Simulation summary

| Compound | Space group | Case | Method | Calculated smallest direct gap [eV] |
|---|---|---|---|---|
| SbSO | I4/mmm | on the lattice of BiSO | HSE06 | 1.238 |
| C5 Fe1 Se5 | C2/c, No. 15 | - | CAM-B3LYP | 5.149 |
| C2H9N4O4P | Cc, No. 9 | at 2 GPa | HSE06+D3 | 6.509 |
| langasite-type Sr3Al3Si2NbO14 | - | - | PBEsol | 4.053 |
| Pt1 S2 | R-3m, No. 166 | at 2 GPa | TASK | 1.713 |
| Ba1 O5 Sn2 | C2/m, No. 12 | - | HSE06 | 3.292 |
| PbZrSi2O7 | C2 | on the lattice of CaZrSi2O7 | MS2 | 3.906 |
| Mg1 S1 Se1 Zn1 | R3m, No. 160 | - | SCAN | 2.503 |